Calculated properties

Ta3Ti2W (Cmmm)
functional: DFT-PBEsol
bulk modulus: 181 GPa

Sc2Ru3Sn (Cmmm)
functional: DFT-PBEsol
bulk modulus: 175 GPa

BaMgPdCd (R3m)
functional: HSEsol
bulk modulus: 36 GPa

NaScPb2O6 (R3)
functional: DFT-PBEsol
bulk modulus: 110 GPa

ScAlN2 (R3m)
functional: PET-OMAD-S (machine-learned potential)
bulk modulus: 163 GPa

RbVN2 (Fd-3m)
functional: rev-vdW-DF2
bulk modulus: 107 GPa

Pd4AuIn (C2/m)
functional: DFT-HSE06
bulk modulus: 154 GPa

K2Li2SeS (Imma)
functional: DFT-PBEsol
bulk modulus: 28 GPa

BaCaGa (I4mm)
functional: PET-OMAD-S (machine-learned potential)
bulk modulus: 20 GPa

BeMgSe2 (I-42d)
functional: DFT-PBEsol
bulk modulus: 61 GPa

SrLa2ZrO6 (R3)
functional: DFT-r2SCAN
bulk modulus: 110 GPa

ZrTiTa4Mo6 (C2/m)
functional: DFT-PBEsol
bulk modulus: 219 GPa

Cu2Hg2Sc2TeS5 (P1)
functional: DFT-PBEsol
bulk modulus: 63 GPa

Nb3W3Mo3MnFe2 (Imm2)
functional: SevenNet-0 (machine-learned potential)
bulk modulus: 229 GPa

InAlTe3 (Cmc21)
functional: HSE06+D3(BJ)
bulk modulus: 35 GPa

SrLaFe2O6 (Fm-3m)
functional: SevenNet-l3i5 (machine-learned potential)
bulk modulus: 106 GPa